Simulation summary

r2SCAN+rVV10 run on N adatom on Os(0001) finished: d_min(adatom–Os) at the lowest-energy adsorption site = 1.96 Å, Δz from the clean surface's topmost atom, at the most stable binding site = 1.09 Å, Bader partial charge at the energetically preferred site = -1.01 e, adatom spin moment magnitude (Hirshfeld) at the preferred adsorption site = 0.00 Bohr magnetons, hcp−fcc hollow-site energy difference = -0.734 eV